DFT results

We ran r2SCAN meta-GGA on B on Ga's site next to interstitial Be in wurtzite GaN in P63mc (charge +2, Cs symmetry) and found that its minimum B-N bond distance at the defect site is 1.458 angstrom, its minimum Be-N bond distance at the defect site is 1.640 angstrom and its total spin magnetic moment is 0 Bohr magnetons.